Simulation summary

According to r²SCAN+rVV10, orthorhombic silicon diselenide has a mean on site force constant (Si) of 256 N/m and a mean on site force constant (Se) of 148 N/m.
At the r²SCAN+U level, Mg5CoO6 [C2/m] shows a mean on site force constant (Mg) of 187 N/m, a mean on site force constant (Co) of 194 N/m and a mean on site force constant (O) of 193 N/m.